Computed values

SnSSe (space group P3m1), Cl substituting for S (site 1 of 2), 1 in 8 by PBE+D3(BJ) => ΔE<sub>sub</sub> -0.34 eV
zinc-blende SiGe (space group F-43m), P substituting for Ge, 1 in 16 by PET-OMat-S (machine-learned potential) => ΔE<sub>sub</sub> 0.06 eV
Mg<sub>2</sub>PdAg (space group Cmmm), Ag-site Hg, +1.2% (110) epitaxial strain, dopant fraction 1/8 by PW91 (remark: doubtful: it includes the strain energy of another functional's geometry) => ΔE<sub>sub</sub> -0.36 eV
PTO (space group Pmm2), O-site N (site 1 of 3), +0.75% (100) epitaxial strain, dopant fraction 1/18 by DFT (PBEsol) => ΔE<sub>sub</sub> 4.96 eV
In2GaSb3 (space group P3m1), Mg substituting for Ga, 1 in 4 by DFT (PBEsol) => ΔE<sub>sub</sub> 0.00 eV
Pb<sub>6</sub>S<sub>3</sub>SeTe<sub>2</sub> (space group P2/m), Pb-site Ag (next to 4 S and 2 Te), 1 out of 12 by DFT (PBE) => ΔE<sub>sub</sub> 1.31 eV
In<sub>2</sub>GaP<sub>2</sub>Bi (space group P3m1), Bi-site Sn, 1 out of 4 by DFT-LDA (remark: doubtful: it includes the strain energy of another functional's geometry) => ΔE<sub>sub</sub> -0.15 eV
palladium (space group Fm-3m), substitutional Pt, 1 out of 27 by r2SCAN meta-GGA (remark: doubtful: it includes the strain energy of another functional's geometry) => ΔE<sub>sub</sub> -0.12 eV